When the (100) surface of CuMnAs (space group P4/nmm) (7.1 Å film) is calculated with GGA-PBEsol (remark: not the ground state), the magnetic moment per atom is 1.04 Bohr magnetons per atom. When InIr$_4$Fe$_3$ (space group Pmmm) is calculated with GGA-PBEsol, the density of states within about 0.4 eV of the Fermi energy is 0.983 states/eV per atom, the degree of spin polarisation around E$_F$ is -29.98 % and the highest spin moment of any atom is 3.065 μ_B. We ran AM05 on γ-yttrium disilicate (remark: doubtful: it includes the strain energy of another functional's geometry) and found that its ΔE$_f$ is -3.23 eV/atom. When a neutral In-on-Sc antisite (site 2 of 2) in Y2Sc2InN5 (space group Cm) (30-atom cell, from the pure elements) is calculated with PET-MAD-S 1.6 (machine-learned potential), the formation energy E$_f$ is 4.29 eV. We ran r²SCAN on a 2D sheet of iron(II) sulfide (FeS) (space group P4/nmm) (5 layers) (remark: doubtful) and found that its work function is 4.92 eV. When the (100) facet of zirconium silicate (ZrSiO$_4$) (space group I$\bar{4}$m2) (7.4 Å film) is calculated with GGA-PBE, the CBM depth below vacuum is 2.84 eV. When the (0001) alpha-quartz germanium dioxide surface (space group P3$_2$21) (9.5 Å film) is calculated with PBE+D3, the CBM depth below vacuum is 4.79 eV. When a neutral carbon-on-silicon antisite ($\mathrm{C_{Si}}$) (site 1 of 2) in Ge$_3$Si$_2$C (space group P3m1) (24-atom cell) is calculated with r²SCAN, the density of states within about 0.4 eV of the Fermi energy is 0.095 states/eV per atom. When a 2D slab of GeBiSbTe4 (space group R3m, #160) (1-layer slab) is calculated with HSE (remark: doubtful), the ionization energy is 4.82 eV. We ran GGA-PBEsol on a 2D sheet of WTiTe$_3$S and found that its unit-cell parameter a is 3.412 Å, its lattice constant b is 6.101 Å, its average nearest-neighbor distance is 2.546 Å, its thickness d from the bottommost to the topmost atom is 3.799 Å, its mean interatomic distance between tungsten and its 6 nearest neighbouring atoms is 2.669 Å and its mean interatomic distance between titanium and its 6 nearest neighbouring atoms is 2.657 Å. When the (11$\bar{2}$0) ordered Ga$_{0.5}$Al$_{0.5}$Sb surface (space group R3m) (8.8 Å film) is calculated with GGA-PBE, the ionization energy is 4.69 eV. When the (10$\bar{1}$0) ordered Hf$_{0.5}$Zr$_{0.5}$C surface (space group R$\bar{3}$m) (3.8 Å film) is calculated with GGA-PBEsol, the specific surface energy is 3.04 J m⁻². When a sheet of InGa5Se3Te2S is calculated with GGA-PBEsol, the mean in-plane stiffness (2D Young's modulus) is 62.79 N/m. When ordered Sn$_{0.25}$Ge$_{0.75}$ (space group P$\bar{3}$m1) is calculated with PET-OMat-S (machine-learned potential), the ΔE$_f$ is 0.04 eV/atom. When a neutral vacant copper site ($\mathrm{Va_{Cu}}$) in AlCuRu (space group Fmmm) (24-atom cell, from the pure elements) is calculated with PET-OMat-S (machine-learned potential), the formation energy E$_f$ is 0.73 eV. When the (001) surface of stishovite (SiO2) (space group P42/mnm) (8.1 Å film) is calculated with GGA-PBEsol, the CBM depth below vacuum is 4.66 eV. Measurements on SiO2 (amorphous) find an electron affinity of 0.9 eV (300 K, approximate). When the (001) alpha-magnesium hydride surface (space group P4$_2$/mnm) (6.0 Å film) is calculated with PBE+D3, the CBM depth below vacuum is 1.90 eV. When a 2D sheet of ordered Zr$_{0.5}$Ti$_{0.5}$Te$_2$ (space group P2/m) (1 layer) is calculated with PBE+D3(BJ) (remark: doubtful), the density of states within about 0.2 eV of the Fermi energy is 0.346 states/eV per atom. We ran vdW-DF-cx on the (001) facet of gallium antimonide (GaSb) (space group Pa$\bar{3}$) (11.3 Å film) (remark: doubtful) and found that its density of states within about 0.2 eV of the Fermi energy is 0.080 states/eV per atom. When the (100) surface of LuNi2B2C (space group I4/mmm) (3.5 Å film) is calculated with r²SCAN, the density of states within about 0.2 eV of the Fermi energy is 0.510 states/eV per atom. When the (110) Ni$_2$RuSi$_6$ surface (space group Immm) (9.5 Å film) is calculated with GGA-PBE, the work function is 5.02 eV. When the (100) rutile vanadium dioxide surface (space group P4$_2$/mnm) (4.5 Å film) is calculated with GGA-PBEsol, the work function is 5.44 eV. When VO2 (P21/c) is measured, the work function is 4.81 eV. We ran GGA-PBEsol on a substitutional boron impurity at the carbon site ($\mathrm{B_{C}}$) in titanium aluminum carbide 312 (Ti$_3$AlC$_2$) (space group P6$_3$/mmc) (8.33% B) and found that its density of states within about 0.4 eV of the Fermi energy is 0.348 states/eV per atom. We ran DFT-LDA on Sn$_3$ZrSr$_4$O$_{12}$ (space group P4/m) (remark: doubtful) and found that its reciprocal of the direction-averaged inverse hole effective mass is 1.978 m₀. We ran optB88-vdW on the (010) surface of MgZn2S3 (space group Cm) (11.5 Å film) and found that its CBM depth below vacuum is 3.47 eV. We ran HSE06@PBE on the (001) BaSeS$_3$ surface (space group P2$_1$/m) (13.6 Å film) and found that its calculated VBM–CBM gap is 2.00 eV. We ran GGA-PBEsol on a neutral H interstitial in Ga2AlP3 (space group Imm2) (30-atom cell) and found that its calculated largest energy gap near the Fermi level is 1.270 eV and its calculated energy of the lowest unoccupied state relative to the highest occupied state is 0.000 eV. When the (010) Cu$_5$Mg$_3$ surface (space group Amm2) (6.0 Å film) is calculated with EAM (force field), the specific surface energy is 1.17 J m⁻². We ran MACE-MPA-0 (machine-learned potential) on the (100) surface of LaNi2Ge2 (space group I4/mmm) (6.2 Å film) and found that its specific surface energy is 1.20 J m⁻². When a (110) film of RuAl (about 8 Å thick, with Ta for the outermost Al) is calculated with GGA-PBE, the work function is 4.94 eV. We ran r²SCAN on a neutral iron-on-boron antisite ($\mathrm{Fe_{B}}$) in diiron boride (Fe$_2$B) (space group I4/mcm) (24-atom cell, Fe-rich) (remark: doubtful: it includes the strain energy of another functional's geometry) and found that its formation energy E$_f$ is 3.28 eV. We ran PW91 on the (11$\bar{2}$0) Ga$_2$CS surface (space group R3m) (7.0 Å film) and found that its CBM depth below vacuum is 4.27 eV.